Computed values

| Formula | Case | Theory | Remark | Result |
|---|---|---|---|---|
| amorphous phase of In-Ga-Zn-O with 1:1:2 cation stoichiometry | O atom (bonded to 1 Ga and 2 Zn; 3.14 Å from the defect) (the higher in coupling of 2 such) at an O vacancy (charge 0; the missing O was bonded to 1 Ga and 3 Zn; nearest metals Ga at 1.4 Å, Zn at 1.7 Å, Zn at 1.7 Å, Zn at 2.3 Å and Zn at 3.3 Å) | HSE06 on r2SCAN geometries | such values missed their lab check; a learned potential made the glass | nuclear quadrupole coupling constant C_Q of ¹⁷O 5.75 MHz |
| amorphous phase of In-Ga-Zn-O with 4:1:1 cation stoichiometry | O atom (neighbours Ga at 1.82 Å (which has 4 O), In at 2.08 Å (5 O), In at 2.11 Å (4 O); 2.57 Å from the defect) at an O vacancy (charge 0; the missing O was bonded to 2 In and 1 Ga; nearest metals In at 1.3 Å, In at 1.9 Å, Ga at 2.6 Å, Zn at 3.1 Å and In at 3.9 Å) | r²SCAN | such values missed their lab check; a learned potential made the glass | nuclear quadrupole coupling constant C_Q of ¹⁷O 5.83 MHz; EFG asymmetry parameter η 0.22 |
| amorphous Ga-Zn oxide (Ga:Zn = 2:1) | O atom (bonded to 3 Ga; 2.85 Å from the defect) at an O vacancy holding one H (charge -1; as H on metal; the missing O was bonded to 2 Ga and 1 Zn; nearest metals Ga at 1.7 Å, Zn at 2.0 Å, Ga at 2.5 Å, Zn at 3.0 Å and Ga at 3.1 Å) | HSE06 on r2SCAN geometries | such values missed their lab check; a learned potential made the glass; metals trap two of the electrons | nuclear quadrupole coupling constant C_Q of ¹⁷O 5.32 MHz |
| a-In-Zn-O (cation ratio In:Zn = 2:1) | O atom (bonded to 2 In and 1 Zn; 3.63 Å from the defect) at an O vacancy holding one H (charge -1; as H on metal; the missing O was bonded to 3 In; nearest metals In at 1.7 Å, In at 2.3 Å, In at 2.5 Å, In at 3.0 Å and In at 3.0 Å) | HSE06 on r2SCAN geometries | such values missed their lab check; a learned potential made the glass; the structure isn't a minimum in HSE06; it may ionize in a larger cell; metals trap two of the electrons, and in HSE06 such forms are almost never as stable as charge +1 | nuclear quadrupole coupling constant C_Q of ¹⁷O 6.10 MHz |